Simulation summary

Formula & Space group & Functional & Shear modulus [GPa] & Young's modulus [GPa] \\
\hline
CuHg12Cd11O24 & C2/m & DFT-r2SCAN & 19 & 51 \\
MnNi7As2 & #139 & DFT-r2SCAN & 58 & 157 \\
La3NbO7 & #63 & DFT-r2SCAN & 70 & 178 \\
Ni2CrO2(BO3) ludwigite & - & r²SCAN+U & 93 & 242 \\
TlHo3Te2 & Immm & r²SCAN+rVV10 & 35 & 90 \\
Cd3SiO5 & #129 & r²SCAN+rVV10 & 45 & 123 \\
Pb3SnSe4 & #221 & r²SCAN+rVV10 & 31 & 78 \\
CrB-type ScSi & Cmcm & DFT-r2SCAN & 76 & 184 \\
ZrCu2Zn9 & #141 & DFT-r2SCAN & 62 & 157 \\
LaHgGa & #187 & DFT-r2SCAN & 37 & 93 \\
BaGa2B2O7 & Cmcm & DFT-r2SCAN & 35 & 93 \\
VW23Rh48 & #6 & DFT-r2SCAN & 149 & 384 \\
InPb2Sb & I-42d & r²SCAN+rVV10 & 11 & 30 \\
Cd2Si2SbP3 & #5 & r²SCAN+rVV10 & 36 & 93 \\
Lu4Ni2PbGe4 & #12 & DFT-r2SCAN & 50 & 129 \\
PdAu3 & #139 & DFT-r2SCAN & 29 & 81 \\